Simulation summary

| Crystal | Space group | Method | Remark | Result |
|---|---|---|---|---|
| C7H3AgN2O2S | P21/c, monoclinic | HSE06 | - | theoretical smallest direct gap 3.03 eV; theoretical SOC-corrected band gap 2.98 eV |
| K2CuNbS4 | Fddd, orthorhombic | HSE06 | - | theoretical smallest direct gap 2.78 eV; theoretical SOC-corrected band gap 2.40 eV |
| SrIn2P2 | P63/mmc | GW (G0W0@r²SCAN) | - | theoretical smallest direct gap 1.12 eV; quasi-particle pole strength at the valence band top 0.77; QP renormalization factor Z_CBM 0.78; theoretical SOC-corrected band gap 1.12 eV; theoretical smallest direct gap including spin–orbit coupling (SOC) 1.12 eV |
| Rb2TcI6 | Fm-3m, cubic | r²SCAN+rVV10 | - | theoretical smallest direct gap 1.00 eV; theoretical SOC-corrected band gap 0.86 eV |
| K2Pt(OH)6 | P-3, trigonal | HSE06 | - | theoretical smallest direct gap 4.55 eV; theoretical SOC-corrected band gap 4.53 eV; theoretical smallest direct gap including spin–orbit coupling (SOC) 4.53 eV |
| MgICl | C2/m, monoclinic | HSE06 | - | theoretical smallest direct gap 4.81 eV; theoretical SOC-corrected band gap 4.60 eV; theoretical smallest direct gap including spin–orbit coupling (SOC) 4.60 eV |
| Sr2NiIrO6 | P21/c, monoclinic | HSE06 | - | theoretical smallest direct gap 2.00 eV |
| C4H4ClNOS | P21/c | r²SCAN+rVV10 | - | theoretical smallest direct gap 3.44 eV |
| PbCuScS3 | Cmcm, orthorhombic | HSE06 | - | theoretical smallest direct gap 2.36 eV; theoretical SOC-corrected band gap 1.74 eV; theoretical smallest direct gap including spin–orbit coupling (SOC) 2.26 eV |
| TlHoS2 | R-3m, rhombohedral | HSE06 | 4f levels left out | theoretical smallest direct gap 3.23 eV; theoretical SOC-corrected band gap 1.86 eV; theoretical smallest direct gap including spin–orbit coupling (SOC) 3.15 eV |
| CsNbF6 | R-3 | GW (G0W0@r²SCAN) | - | theoretical smallest direct gap 10.03 eV; quasi-particle pole strength at the valence band top 0.77; QP renormalization factor Z_CBM 0.83; theoretical SOC-corrected band gap 9.98 eV; theoretical smallest direct gap including spin–orbit coupling (SOC) 10.00 eV |
| WMo2Te2Se2S2 | P3m1 | HSE06 | - | theoretical smallest direct gap 0.44 eV; theoretical SOC-corrected band gap 0.12 eV; theoretical smallest direct gap including spin–orbit coupling (SOC) 0.26 eV |